{"compound": "GaMe3 adsorbed on bare InAs(110)", "system": "coverage 0.64 per nm², intact", "method": "r²SCAN+rVV10", "min. d(Ga–As), adsorbate Ga to surface As [Å]": 2.65, "largest change in Ga-C bond length on adsorption [Å]": 0.051}